NF3 on amorphous SiO2 with 4.1 Si-CH3 groups/nm², coverage 0.69 per nm², intact
functional: r2SCAN+rVV10
remark: one small patch, and a learned potential made the glass; at best metastable, as a reacted form is lower in r2SCAN+rVV10
shortest nonbonded distance from adsorbate N to surface H: 2.52 Å
largest change in F-N bond length on adsorption: 0.007 Å

HNMe2 adsorbed on Si(111), with one H on each top Si atom, coverage 0.87 per nm², intact
functional: r2SCAN+rVV10
shortest nonbonded distance from adsorbate N to surface H: 2.61 Å

NH3 adsorbed on H-terminated 4H-SiC(000-1), with one H on each top C atom, coverage 1.02 per nm², intact
functional: r2SCAN+rVV10
shortest nonbonded distance from adsorbate N to surface H: 2.57 Å
largest change in N-H bond length on adsorption: 0.001 Å